Compound, System, Theory, Remark, Mo 3d5/2 XPS peak position on a Fermi-referenced binding-energy scale calibrated with one measured line [eV], Mo 3d5/2 relative binding energy (substrate line set to zero) [eV]
adsorbate-free Mo(110), "surface Mo atom (bonded to H and 10 Mo, and to F of the adsorbate; level with the adsorbate-free surface's top heavy atom) beside reacted HF (split into F (on Mo) and H (on Mo)), adsorbed at an areal density of 0.89/nm²", PBEsol ΔSCF on r²SCAN+rVV10 geometries, "its lab check passed, but had no case like this; other products may be lower", 227.91, 0.01